DFT results

compound, symmetry, method, GH [GPa], modulus of elasticity (Hill average) [GPa], elastic stiffness c11 [GPa], elastic stiffness c12 [GPa], elastic stiffness c13 [GPa], elastic stiffness c33 [GPa]
ordered Cd₀.₂₅Hg₀.₇₅S₀.₅Se₀.₅, "P3m1, No. 156", Stillinger-Weber (force field), 24.54, 64.57, 92.93, 42.43, 39.23, 98.28
CuAlSSe, "R3m, No. 160", PET-MAD-S 1.6 (machine-learned potential), 28.62, 74.13, 131.0, 58.40, 23.99, 89.23